At the PBEsol level, Ga6Al2P5Sb3 (R3m) (-1.6% biaxial strain in the (11-20) plane) shows an energy relative to the unstrained cell of 5.340 meV/atom and a mean in-plane stress, positive in tension of -2.234 GPa. At the r2SCAN level, monoclinic C₃GeSi₂ (Cm, #8) ((100)-plane biaxial strain: -1.6%) (remark: doubtful) shows an energy relative to the unstrained cell of 10.66 meV/atom. According to MACE-MPA-0 (machine-learned potential), rhombohedral CNiO₃ (R-3c, #167) (+1% axial strain in the [1-100] direction) (remark: not the ground state) has an energy relative to the unstrained cell of 0.594 meV/atom and a uniaxial stress, positive in tension of 2.086 GPa. At the vdW-DF2 level, trigonal Ba₃Bi₄Cu₂Mg₂ (P-3m1, #164) ((0001)-plane biaxial strain: +2%) shows an energy relative to the unstrained cell of 5.749 meV/atom and a mean in-plane stress, positive in tension of 1.308 GPa. At the PBEsol level, rhombohedral ordered Sn₀.₅Ge₀.₅Se (R-3m, #166) (+1% axial strain in the [11-20] direction) shows an energy relative to the unstrained cell of 0.504 meV/atom and a uniaxial stress, positive in tension of 0.725 GPa. According to SevenNet-0 (machine-learned potential), cubic PdPtTa₆ (Pm-3, #200) (+1.6% axial strain in the [111] direction) has an energy relative to the unstrained cell of 0.868 meV/atom and a uniaxial stress, positive in tension of 1.039 GPa. At the MACE-MPA-0 (machine-learned potential) level, tetragonal Co₂SnZr₂ (P4/mbm, #127) (+1.5% axial strain in the [001] direction) shows an energy relative to the unstrained cell of 1.009 meV/atom and a uniaxial stress, positive in tension of 1.216 GPa. According to MACE-MPA-0 (machine-learned potential), tetragonal Mg₂PbSn₂Te₅ (I4mm, #107) (+3% axial strain in the [110] direction) has an energy relative to the unstrained cell of 6.349 meV/atom and a uniaxial stress, positive in tension of 2.078 GPa. At the PBEsol level, cubic Hf₃N₄ ((110)-plane biaxial strain: -3%) shows an energy relative to the unstrained cell of 32.40 meV/atom and a mean in-plane stress, positive in tension of -17.16 GPa. At the EAM (force field) level, orthorhombic Ag₃Cu₃Ti₂ (Pmm2, #25) ((001) in-plane biaxial strain of +2.4%, no out-of-plane cell relaxation) shows an energy relative to the unstrained cell of 13.98 meV/atom and a mean in-plane stress, positive in tension of 5.638 GPa. According to PET-MAD-S 1.6 (machine-learned potential), orthorhombic SeSn₂Te₂ (Cmc2₁, #36) (-1.5% axial strain in the [100] direction) has an energy relative to the unstrained cell of 0.860 meV/atom and a uniaxial stress, positive in tension of -0.584 GPa. At the PBEsol level, orthorhombic CGeSiSn (I2₁2₁2₁, #24) (+2% axial strain in the [010] direction) shows an energy relative to the unstrained cell of 3.018 meV/atom and a uniaxial stress, positive in tension of 2.801 GPa.